[GFN1-xTB (tight binding)] AlIn3P2As2 [P3m1], uniaxially strained by -1.5% along [1-100]: lowest optical phonon frequency at Γ (imaginary shown as negative) = 17.79 cm^-1
[DFT (PBEsol)] KRb2Cl3 [P-3m1]: elastic constant C13 = 13.64 GPa, elastic constant C33 = 24.67 GPa, elastic constant C44 = 13.50 GPa, Poisson's ratio from the Hill-averaged bulk and shear moduli = 0.281, longitudinal sound speed in the polycrystalline material = 3.330 km/s, transverse sound velocity vt of the polycrystalline aggregate = 1.839 km/s
[PET-MAD-S 1.6 (machine-learned potential)] Zn2AuTi [F-43m]: GH = 34.67 GPa, aggregate Young's modulus Y (VRH) = 95.57 GPa, elastic constant C11 = 151.5 GPa, elastic constant C12 = 120.4 GPa, elastic constant C44 = 58.79 GPa, Poisson's ratio from the Hill-averaged bulk and shear moduli = 0.378
[r2SCAN meta-GGA] Mn3Ti2Y [P4/mmm], lattice fixed to that of YTi2Ru3 (remark: doubtful): N(E) within ~0.2 eV of EF = 1.058 states/eV per atom, spin polarization near the Fermi level = -38.74 %, max. atomic spin moment ms = 3.361 μ_B
[MACE-MPA-0 (machine-learned potential)] Al2Ti6C [P-62m]: elastic constant C11 = 68.19 GPa, elastic constant C12 = 200.8 GPa, elastic constant C13 = 94.50 GPa, elastic constant C33 = 207.7 GPa, elastic constant C44 = 71.40 GPa
[PET-OMat-S (machine-learned potential)] NiMn2Cr [Fm-3m], ε_biax = +3.6% in the (001) plane, all other strains zero: elastic strain energy = 32.74 meV atom⁻¹, avg. in-plane stress (+ = tension) = 11.05 GPa
[HSE06 hybrid DFT] Cs2KRbAg2Sb2 [Pm]: density = 4.377 g/cm3, mean distance to the closest neighbouring atom = 3.253 Å, cell parameter a = 6.967 Å, b-axis length = 6.693 Å, lattice constant c = 7.178 Å, lattice angle β of the conventional cell = 105.6 deg
[DFT (PBEsol)] Ga3InZn2O8 [R-3m]: B0 = 173 GPa